Calculated properties

r²SCAN run on ErCuW2O8 (P2/c), neutral O vacancy (remark: 4f moments left out) finished: change of the net moment by a vacancy = 0.00 μB
r²SCAN run on ThHf4C5 (R-3m), neutral C vacancy finished: change of the net moment by a vacancy = 0.00 μB
r2SCAN+rVV10 run on Hg2Cd2ZnTe5 (Cm, no. 8), neutral vacant Hg site (VHg) finished: change of the net moment by a vacancy = 0.00 μB
r²SCAN run on Ba3Pt8Tl (R3m, no. 160), neutral vacant Ba site (VBa) finished: change of the net moment by a vacancy = 0.00 μB
r2SCAN+rVV10 run on NaBiTe2 (R-3m), neutral Te vacancy finished: change of the net moment by a vacancy = 0.00 μB
r²SCAN run on Li4Zr3S8 (P4132, no. 213), neutral vacant S site (VS) finished: change of the net moment by a vacancy = 1.31 μB
r2SCAN+rVV10 run on Tl3AsO4 (P63, no. 173), neutral vacant O site (VO) finished: change of the net moment by a vacancy = 0.00 μB
r²SCAN run on CaPtIn2 (Cmcm, no. 63), neutral vacant Ca site (VCa) finished: change of the net moment by a vacancy = 0.00 μB
r²SCAN run on α-Mn-type Ti5Re24, neutral vacant Ti site (VTi) finished: change of the net moment by a vacancy = 0.00 μB
r²SCAN run on Sc3Fe4Ge4 (Immm, no. 71), neutral vacant Fe site (VFe) finished: change of the net moment by a vacancy = 2.37 μB
r²SCAN run on CaAg2Al3 (P6/mmm, no. 191), neutral vacant Ca site (VCa) finished: change of the net moment by a vacancy = 0.00 μB
r²SCAN run on Ti4Ga2AlGe5 (I-4m2, no. 119), neutral vacant Ti site (VTi) finished: change of the net moment by a vacancy = 0.00 μB